{"formula": "amorphous-phase GeSe₂", "case": "reaction Se-Se + H2 → Se-H + H-Se of one molecule with one Se-Se bond, at one 2.41 Å bond picked for a low transition state, with the attacked Se bonded to 1 Ge and 1 Se, and the leaving Se to 1 Se and 1 Ge at an angle of 96° to the bond, in the product", "xc": "r2SCAN+rVV10", "remark": "a learned potential made the glass; other bonds change too", "Se–Se distance between the attacked center and the leaving atom [angstrom]": 3.86, "interatomic distance from the attacked Se center to the attacking H of the reacting molecule [angstrom]": 1.49, "distance between the attacking H of the molecule and the transferred H [angstrom]": 3.19, "distance of the transferred hydrogen atom from the leaving selenium atom [angstrom]": 1.48}